Q: What does LDA give for C6H6Se4 in P21?
A: The calculated minimum direct band gap is 0.802 eV.

Q: What does SOGGA11 give for Mg7Sn in Fm-3m ((001)-plane biaxial strain: +3%)?
A: The N(E) within ~0.2 eV of E_F is 0.436 states/eV per atom, the total energy per atom referenced to zero strain is 6.258 meV per atom and the mean in-plane stress (negative in compression) is 1.170 GPa.

Q: What does mBEEF give for In4MnNi5 in P4/mmm (remark: doubtful: it includes the strain energy of another functional's geometry)?
A: The heat of formation is -0.15 eV/atom.

Task: estimate the r2SCAN result for Ag2CsP in I41/amd.
Answer: atomic volume 36.7 Å3/atom

Q: What does PBEsol give for orthorhombic-I hafnium oxide in Pbca (+2% axial strain along [100] at fixed cross-section)?
A: The total energy per atom referenced to zero strain is 5.081 meV per atom and the σ_uniaxial (tensile > 0) is 7.921 GPa.

Q: What does HSE06 give for InAlN2 in P3m1?
A: The atomic volume is 12.9 Å3/atom.

Task: estimate the SCAN result for Ba2CuO3 in Immm (+3.6% biaxial strain in the (001) plane).
Answer: atomic volume 17.7 Å3/atom

Q: What does PET-MAD-S 1.6 (machine-learned potential) give for CsTe4TlY2 in P-6m2?
A: The lowest zone-centre optic mode frequency (negative when imaginary) is 28.37 1/cm.

Task: estimate the r2SCAN result for Ni13Pd3 in P-6m2 (5 GPa).
Answer: N(E) within ~0.4 eV of E_F 1.150 states/eV per atom, degree of spin polarisation around E_F -75.59 % and max. atomic spin moment m_s 0.853 μ_B

Task: estimate the PBEsol+SOC result for AgCoFeV in Pmmm (remark: doubtful).
Answer: N(E) within ~0.2 eV of E_F 0.865 states/eV per atom, max. atomic spin moment m_s 1.765 μ_B and maximum absolute local orbital moment 0.051 μ_B

Task: estimate the HSE06+D3 result for C6H8O4 in P-1 (remark: doubtful).
Answer: electron band mass 4.70 m_e

Task: estimate the SevenNet-0 (machine-learned potential) result for GaIn5Mg4 in P4/mmm.
Answer: elastic modulus C44 2.22 GPa, Voigt-Reuss-Hill Poisson ratio ν_VRH 0.464, longitudinal sound speed in the polycrystalline material 2.893 km s⁻¹, v_t (polycrystal) 0.752 km s⁻¹ and elastic Debye temperature θ_D 88.90 K

Q: What does HSE06 give for Be2Zn2STe3 in R3m?
A: The calculated electronic band gap is 1.69 eV.

Task: estimate the r2SCAN result for an atomically thin sheet of InF (indium monofluoride).
Answer: average in-plane Young's modulus of the sheet 17.67 N/m

Q: What does PBEsol give for Nb2PtV2 in Cm?
A: The N(E) within ~0.4 eV of E_F is 1.131 states/eV per atom and the energy relative to the ordered P2/m structure is -17.12 meV per atom.

Task: estimate the Stillinger-Weber (force field) result for Cd3Hg2S3Te2 in I-4m2.
Answer: atomic volume 28.2 Å3/atom

Q: What does r²SCAN+D3(BJ) give for C8H6BrN3O2 in P-1?
A: The longest Br bond length in the first coordination shell is 1.895 angstrom.

Q: What does HSE06 give for Lu5SSe4 in I4/mmm?
A: The N(E) within ~0.2 eV of E_F is 0.310 states/eV per atom.

Task: estimate the SevenNet-l3i5 (machine-learned potential) result for Cr2InO8Sc in P-3m1.
Answer: atomic volume 17.3 Å3/atom

Task: estimate the r2SCAN result for Hf3InO in Cmcm ((001)-plane biaxial strain: -1.5%).
Answer: unit cell dimension a 3.215 angstrom, lattice parameter b 11.32 angstrom, unit cell dimension c 9.514 angstrom, density 12.78 g/cm3, average nearest-neighbor distance ⟨d_NN⟩ 2.376 angstrom and distance from indium to the closest atom in its first coordination shell 2.940 angstrom

Q: What does vdW-DF-C09 give for Ag2Au3CuIn4Sn2 in Fmm2 (remark: doubtful)?
A: The N(E) within ~0.4 eV of E_F is 0.389 states/eV per atom.

Q: What does r2SCAN give for GeSi8Sn3 in Cm?
A: The unit cell dimension a is 11.19 angstrom, the lattice parameter b is 4.017 angstrom, the unit cell dimension c is 13.52 angstrom, the density is 3.572 g/cm3, the average nearest-neighbor distance ⟨d_NN⟩ is 2.422 angstrom and the β angle of the conventional unit cell is 90.09 degrees.

Task: estimate the optPBE-vdW result for CoF4Pb in C2/m.
Answer: max. atomic spin moment m_s 2.673 μ_B

Task: estimate the HSE06+D3(BJ) result for ReS4Se4W3 in Imm2.
Answer: N(E) within ~0.4 eV of E_F 0.155 states/eV per atom